## beta-silicon nitride (P6$_3$/m, no. 176), vacancy–C defect pair (V$_{\mathrm{N}}$–C$_{\mathrm{Si}}$), charge state -1, at the N site coordinated by 3 Si at 1.73–1.74 Å
r²SCAN results
remark: such values missed their lab check
defect-induced change in the 1s binding energy of one nitrogen atom 2.0 Å from the center of the defect (initial-state model, relative to the perfect crystal): -0.27 eV
N 1s binding energy shift from the defect-free crystal in the initial-state approximation, for one atom 2.1 Å from the defect centre (lower value of 2 site types at this distance): -0.44 eV
initial-state N 1s core-level binding energy shift relative to the pristine crystal for an atom 2.1 Å from the defect center (higher value of 2 inequivalent site types at that distance): -0.31 eV
defect-induced change in the 1s binding energy of one nitrogen atom 2.8 Å from the center of the defect (initial-state model, relative to the perfect crystal): -0.32 eV
N 1s binding-energy shift from the defect-free crystal in the initial-state approximation (average of 2 atoms 2.9 Å from the defect center): -0.36 eV
defect-induced change in the 1s binding energy of one nitrogen atom 3.3 Å from the center of the defect (initial-state model, relative to the perfect crystal): -0.40 eV

## gas-phase dissociation B(vinyl) → B + C2H3
PBE0-D3(BJ)//ωB97X-D3(BJ) results
remark: not checked against measurements
0 K bond dissociation energy: 4.21 eV

## Ga$_2$O$_3$ with an amorphous structure, O atom (bonded to 3 Ga; 3.33 Å from the defect) at interstitial H (charge -1; as a hydroxyl; nearest metals Ga at 2.4 Å, Ga at 2.7 Å, Ga at 3.6 Å, Ga at 3.7 Å and Ga at 3.7 Å)
LAK on r²SCAN geometries results
remark: such values missed their lab check; a learned potential made the glass; metals trap two of the electrons, and in HSE06 such forms are almost never as stable as charge +1; the sign means little, as η is near 1
C_Q(¹⁷O): 4.26 MHz

## CH$_3$CH$_2$C(O)CHCHCHCH* → CH$_3$CH$_2$C(O)CHCHCCH* + H* on Mo(110)
rev-vdW-DF2 results
remark: this method missed its lab check
E$_{TS}$ − E$_{IS}$, with the adsorbed reactant as initial state: 0.34 eV

## amorphous SiO2 with 4.1 OH per nm², F atom (bonded to Si) of intact adsorbed SiF2, coverage 0.69 per nm²
PBEsol ΔSCF on r²SCAN+rVV10 geometries results
remark: its lab check passed, but had no case like this; one small patch, and a learned potential made the glass; the surface is metastable, as it has a lower form; at best metastable, as a reacted form is lower
binding energy E$_b$ of the fluorine 1s level with respect to the vacuum level of the surface without adsorbates (calibrated to one measured line): 691.19 eV

## reduced-density amorphous InGaZnO$_4$ (ρ = 5.53 g cm⁻³), In atom (neighbours O at 2.09, 2.09, 2.12, 2.13 and 2.29 Å; nearest metal Zn at 3.00 Å), pristine structure from quench run 1
r²SCAN ΔSCF results
remark: not checked against measurements; a learned potential made the glass
In 3d binding energy relative to the average for indium in the defect-free film: 0.17 eV

## fcc Rh Σ3(112)[1$\bar{1}$0] symmetrical tilt grain boundary with Cl solute, most energetically favourable interstice, solute density of one atom per 0.71 nm²
r²SCAN results
remark: this method missed its lab check
ΔE$_{seg}$ (bulk Rh substitutional reference, negative = exothermic segregation): -0.18 eV

## bare Ge(100), with buckled dimers (p(2×2)), S atom (bonded to H and C, and to Ge of the surface) of intact adsorbed EtSH, coverage 0.78 per nm²
r²SCAN ΔSCF on r²SCAN+rVV10 geometries results
remark: not checked against measurements
initial-state part of the S 2p3/2 shift (relative to S bonded to H and C in gaseous EtSH): 2.50 eV

## reaction HCl + Y(OH)$_2$(OYCl$_2$(H$_2$O))(H$_2$O) → YCl$_3$(H$_2$O) + Y(OH)$_3$(H$_2$O) in water, 1 M in pure H2O, no dissociation, no explicit solvent waters
LC-ωPBE-D3(BJ)/SMD//B3LYP-D4 results
remark: checked against only a few measurements
reaction free energy at 25 °C: -16.6 kJ mol⁻¹

## gas-phase reaction e + CO(OH)$_2$ → HOCO$_2$ + H⁺ + 2e, parent molecule: carbonic acid
CCSD(T)//ωB97X-D3(BJ) results
E$_{th}$ (thermochemical, 0 K): 18.32 eV

## Cu_W substitutional defect at the (112) symmetric [1$\bar{1}$0]-tilt grain boundary in C11b WSi$_2$, solute concentration at the boundary of 1 atom/0.82 nm²
PBEsol results
remark: not checked against measurements
Rice-Wang change in work of separation per solute atom, solute left in its as-cleaved position (negative if embrittling): -2.08 eV

## ferroelectric lithium tantalate, Sb dopant on a Ta site (Sb$_{\mathrm{Ta}}$)
r²SCAN results
number of unpaired spins in charge state +1: 1
number of unpaired spins in charge state 0: 0.0
number of unpaired spins in charge state -2: 0.0

## amorphous In-Zn-O with In:Zn = 1:3, Zn atom (bonded to 4 O at 1.96 to 2.01 Å), pristine structure from quench run 3
LAK on r²SCAN geometries results
remark: such values missed their lab check; a learned potential made the glass
⁶⁷Zn quadrupolar coupling constant C_Q: 9.0 MHz

## asymmetric 81° grain boundary (4 -1 -3)/(2 -1 -15) in D023 Al3Zr
r²SCAN results
areal excess volume: 0.39 Å
closest Al-Al approach: 2.51 Å
minimum Al-Zr internuclear distance: 2.70 Å
closest Zr-Zr approach: 3.09 Å

## amorphous In-Ga-Zn-O (In:Ga:Zn = 10:1:1), O atom (bonded to 4 In; 3.49 Å from the defect) at interstitial H (charge +1; as a hydroxyl; nearest metals In at 2.5 Å, In at 2.7 Å, Zn at 2.7 Å, In at 2.9 Å and In at 3.1 Å)
HSE06 on r²SCAN geometries results
remark: such values missed their lab check; a learned potential made the glass
C_Q(¹⁷O): -2.42 MHz

## clean Nb(110), reaction SiMe3(NMe2) → SiMe3* + NMe2* (dissociative adsorption), periodic surface cell, 1.23 nm²
RPBE//r²SCAN+rVV10 results
remark: not checked against measurements; its electronic state is in doubt
adsorption energy of the reactant before it reacts (negative values mean binding): 0.51 eV